Calculations on luzonite (Cu3AsS4) with hybrid DFT (HSE06) yield a density of states within about 0.4 eV of the Fermi energy of 0.017 states/eV per atom.